Simulation summary

Calculations on Sr2N (space group #166) with r2SCAN yield a phonon-limited resistivity along the most conductive direction at 300 K of 5.85 μΩ cm.

With r2SCAN, we obtain for Ti2BN (space group #63) a phonon-limited resistivity along the most conductive direction at 300 K of 23.56 μΩ cm.

Calculations on BiSc2Se (space group #187) with r2SCAN yield a phonon-limited resistivity along the most conductive direction at 300 K of 34.70 μΩ cm, a ρ_max/ρ_min over crystal directions of 1.01, a ρ_ph(77 K) from Ziman's formula with r2SCAN of 4.78 μΩ cm, a phonon-limited temperature coefficient of resistivity α (r2SCAN, 300 K) of 0.368 % per K, a r2SCAN Drude scattering time τ at 300 K of 14.9 fs and an unscreened plasma frequency ω_p from the r²SCAN functional of 3.06 eV.

With r2SCAN, we obtain for Ba5Mg4Zn4 (space group I4/m) a phonon-limited resistivity along the most conductive direction at 300 K of 88.16 μΩ cm.